Calculated properties

RhZrLiGe (space group F4̄3m, cubic) was studied in DFT-PBEsol, where its shear modulus (Hill average) equals 70.86 GPa, its Young's modulus (Hill average) equals 183.4 GPa, its elastic constant C11 equals 205.7 GPa, its elastic constant C12 equals 120.2 GPa and its elastic constant C44 equals 99.37 GPa.